First-principles data

Within revPBE, the (11-20) surface of CoAg in R-3m (8.1 Å film) is found to have a work function of 3.68 eV.

the (100) P2 Ta1 surface in C2/m (15.4 Å thin film) was studied in GGA-PBE, where its work function equals 3.79 eV.

Within revPBE, a (010) film of CrMnAs2 (about 12 Å thick (on the ordered crystal's own axes), with V for the outermost Cr) is found to have a work function of 2.98 eV.

The Sb_Te defect in a sheet of Ga1 Te1 (1/18 substitution) was studied in PBE+D3(BJ), where its work function equals 5.09 eV.

the (110) ordered Ta0.5Nb0.5Ru surface in P4/mmm (8.5 Å thin film) was studied in GGA-PBE, where its work function equals 4.26 eV.

Within r²SCAN, the (111) surface of LaBi3 in Pm-3m (11.6 Å film) is found to have a work function of 3.90 eV.

The (001) surface of MoP4 in C2/c (10.8 Å film) was studied in GGA-PBE, where its work function equals 4.83 eV.

the (010) Ni1 Pt1 Si2 surface in Pmc21 (5.9 Å thin film) was studied in LDA, where its work function equals 5.05 eV.